First-principles data

Within PBEsol, KNaCo4Se4 (space group C2/m) is found to have a magnetic moment of 0.40 μB/atom.